First-principles data

Si(100)-(2×1), with one F on each dimer atom, etch step (*Ge)2(*SiF)SiF → the surface without it + SiF2(g) (SiF2 leaving, with its neighbour's F; Ge in place of two of the site's Si neighbours), 1.18 nm² cell by r2SCAN+rVV10 (remark: for the first to leave a perfect terrace) -> zero-point correction to the reaction energy (to the separated products) -0.13 eV
otherwise clean Si(001)-(2×1) with rebonded SB step edges, reaction H* + H* → H2(g) (recombinative desorption) at the two atoms of the upper terrace's last dimer (Ge-H and Ge-H), surface cell area 4.73 nm² by r2SCAN+rVV10 (remark: a structure isn't fully relaxed; the steps were kept buckled, though a level form with spins is lower in some methods) -> zero-point correction to the reaction energy (to the separated products) -0.14 eV